DFT results

formula; space group; case; method; remark; result
perovskite cell of 8 BaTiO3 units with 1 of its titanium atoms replaced by hafnium; -; relaxed to zero stress, R3m symmetry, referred to the pseudocubic cell with a ≤ b ≤ c; DFT (PBEsol); the same calculation in PBEsol on the r2SCAN+rVV10 structure missed its lab check; "optical permittivity along a 5.74; optical permittivity along b 5.74; optical permittivity along c 5.74"
decomposition of surface-bound CH3CO to surface-bound CH3C and oxygen adatom on Pt(111); -; -; rev-vdW-DF2; not checked against measurements; reaction energy (each species adsorbed separately) 0.32 eV
LaPd2In; P63/mmc; r2SCAN structure; LAK; -; "ballistic conductance per area (across the (0001) plane) 0.370 ×10¹⁵ S/m²; ballistic conductance per area (across the (10-10) plane) 0.609 ×10¹⁵ S/m²; ballistic conductance per area (across the (11-20) plane) 0.598 ×10¹⁵ S/m²; ballistic conductance per area (across the (10-11) plane) 0.584 ×10¹⁵ S/m²"
an isolated pair of neutral Ge and Zr atoms; -; lowest electronic state found, spin-unrestricted; scalar-relativistic PBE0; unlike r2SCAN's; "net number of unpaired spins (1.6 Å apart) 0.00; net number of unpaired spins (2.2 Å apart) 2"
aniline adsorbed on TiN(111), with a full layer of O in the places of the next N; -; non-dissociative adsorption, θ = 1.08 nm⁻²; rev-vdW-DF2; "not checked against measurements; an idealized termination; a bond of the surface opens"; adsorption energy (negative if bound) -0.77 eV
AsH3 on the bare RuAl(110) surface; -; non-dissociative adsorption, θ = 1.00 nm⁻²; r2SCAN+rVV10; at best metastable, as a reacted form is lower in r2SCAN+rVV10; "shortest bond from adsorbate As to surface Ru 2.42 Å; largest change in As-H bond length on adsorption -0.005 Å"
hydroxylated α-cristobalite SiO2(101) (single silanols, 4.9 OH/nm²); -; "N atom (in a molecule with no bond to the surface; bonded to H and 2 C; accepting an H bond from O) of intact adsorbed HNMe2, surface coverage 0.61 nm⁻²"; HSE06 ΔSCF on r2SCAN+rVV10 geometries; not checked against measurements; core-level N 1s binding-energy shift (relative to N bonded to H and 2 C in gaseous HNMe2) 0.37 eV
gas-phase reaction CH2CHCHCCCH2 → CH2CHCCCCH + H2; -; -; rev-vdW-DF2//PBE0-D3(BJ); the same calculation in ωB97M-V missed its lab check on main-group barriers; activation enthalpy at 298 K (one step) 311.6 kJ/mol
α-Al2O3; R-3c; carbon dopant on an oxygen site adjacent to a carbon dopant on an oxygen site (C_O–C_O), charge -2, C1 symmetry, local vibrational mode: the highest of 2 found about its light atoms, shared by the defect's C and C; r2SCAN meta-GGA; its lab check passed, but had no case like this; isotope shift of the harmonic wavenumber (¹³C in place of ¹²C at both of the defect's C) -29.8 cm-1
InGaZnO4 in a low-density amorphous state at 5.53 g/cm³; -; "Ga atom (bonded to 6 O; to 5 O without the defect; 2.49 Å from the defect) at interstitial H (charge -1; as a hydroxyl; nearest metals Ga at 2.4 Å, Ga at 2.5 Å, Zn at 2.5 Å, Zn at 2.7 Å and In at 2.9 Å)"; r2SCAN meta-GGA; "such values missed their lab check; a learned potential made the glass; metals trap two of the electrons, and in HSE06 such forms are almost never as stable as charge +1; includes a lasting rearrangement of the glass"; "quadrupole coupling C_Q of ⁷¹Ga 17.4 MHz; field-gradient asymmetry η 0.55"
gas-phase dissociation MgCl(OiPr) → MgCl + OiPr; -; -; CCSD(T)//ωB97X-D3(BJ); not checked against measurements; bond dissociation energy at 0 K 4.25 eV
Nb2Be17; R-3m; after r2SCAN structural relaxation; r2SCAN + SOC; -; mean Fermi velocity 6.07 ×10⁵ m/s